When the point defect Fᵢ in rhombohedral BaSiF₆ in R3̄m, rhombohedral is calculated with DFT-HSE06, the (+/0) defect level above the top of the valence band is 0.84 eV, the (+/0) defect level below the bottom of the conduction band is 9.32 eV, the (0/-) defect level above the top of the valence band is 3.43 eV and the (0/-) defect level below the bottom of the conduction band is 6.73 eV. When orthorhombic SrIn₂O₄ in Pnma, orthorhombic is calculated with DFT-r2SCAN, the convex hull distance ΔE_hull is 0.0 meV per atom, the cohesive energy per atom is 4.81 eV per atom and the density ρ is 6.81 g/cm^3. We ran r²SCAN+rVV10 with HSE06 band edges on O on Te's site in CaTe2 in Pa-3 and found that its 300 K emission peak width (FWHM) for capture of a VBM hole by the -2 charge state is 0.37 eV. We ran DFT-r2SCAN on the (1 1 0) orthorhombic CuAlTeS surface in I2₁2₁2₁, orthorhombic (terminated by CuAlTe₂ over CuAlS₂, from the bulk band edges) and found that its electron affinity is 4.13 eV. When the tin–tungsten anti-site defect pair in monoclinic Sn₂WO₅ in P2₁/c, monoclinic (charge: 0) is calculated with r²SCAN+rVV10, the defect formation energy E_form of a closely spaced antisite pair is 1.95 eV. When a random alloy of Zr2.25Nb0.75Zn3N in Fd-3m is calculated with DFT-r2SCAN, the formation energy per atom is -0.78 eV per atom. We ran PBE0 on the Zr_Hf-Sr_Hf associate in o-HfO₂ in Pca2₁, orthorhombic (remark: the host may rearrange around Sr_Hf–Zr_Hf(+2); the host may rearrange around Sr_Hf(+2)) and found that its E_b for (Sr_Hf-Zr_Hf)²⁺ formed from Sr_Hf²⁺ + Zr_Hf⁰ (energy cost of separating the pair) is 0.02 eV. We ran DFT-HSE06 on tetragonal PbTe in I4/mmm, tetragonal and found that its theoretical band gap energy E_g of the free-standing monolayer is 1.68 eV. We ran r²SCAN with HSE06 band edges on the point defect Hᵢ in perovskite LaScO₃ and found that its (+/-) defect level above the top of the valence band is 3.94 eV and its (+/-) defect level below the bottom of the conduction band is 1.90 eV. When the (1 1 0) tetragonal NiScON surface in P4/mmm, tetragonal (terminated by NiScON over NiScON, from the bulk band edges) is calculated with DFT-HSE06, the electron affinity is 2.16 eV. We ran DFT-r2SCAN on the (0001) rhombohedral YCo₃ surface in R3̄m, rhombohedral (terminated by a half-occupied layer of Co over Y) and found that its isotropic part of the surface stress tensor (positive for tension) is 3.4 N/m. We ran r²SCAN+rVV10 with HSE06 band edges on the point defect Sᵢ in orthorhombic KCuS in Pnma, orthorhombic (remark: further charges may be stable) and found that its (0/-) defect level above the top of the valence band is 1.46 eV, its (0/-) defect level below the bottom of the conduction band is 1.49 eV, its (-/2-) defect level above the top of the valence band is 2.51 eV and its (-/2-) defect level below the bottom of the conduction band is 0.44 eV.